Crystal  Symmetry  System  Method  Result
lanthanum molybdenum oxide (La2MoO6)  #148  -  GGA-PBE  crystal density 4.239 g/cc; mean nearest-neighbor separation 2.021 Å; cell parameter a 6.410 Å; lattice parameter c 15.52 Å; average of the 6 shortest interatomic distances from the Mo site 1.932 Å
D022 vanadium trialuminide  #139  +2.4% (001) biaxial strain  DFT-LDA  average DOS within approximately ±0.2 eV of the Fermi level 0.265 states/eV per atom; mean magnitude of the group velocity on the Fermi surface 1.917 10⁵ m/s; strain energy per atom 15.74 meV per atom; mean in-plane normal stress in the tension-positive convention 7.125 GPa
MnTaPSb  P3m1  at 2 GPa  AM05  magnetic moment 0.45 μB/atom
YSc2AlN4  R-3m  -  MACE-MPA-0 (machine-learned potential)  bulk modulus 188 GPa
Ga5As4Sb  Cm  -  GGA-PBEsol  mean nearest-neighbor separation 2.479 Å; cell parameter a 13.54 Å; b-axis length 4.088 Å; lattice parameter c 10.00 Å; β angle of the conventional unit cell 119.5 °; average of the 4 shortest interatomic distances from the Ga site 2.502 Å
gallium aluminum nitride (GaAlN2)  #166  in the unit cell of ScAlN2  DFT-LDA  calculated smallest valence-to-conduction band gap at the same k-point 1.638 eV
SrZrO3  Pnma  -  GGA-PBEsol  longest O–X distance (X = first-shell neighbor) 2.097 Å
K3CO3F  #167  (10-10) biaxial strain, ε∥ = +2%, ε⊥ = 0  DFT-LDA  calculated smallest valence-to-conduction band gap at the same k-point 3.354 eV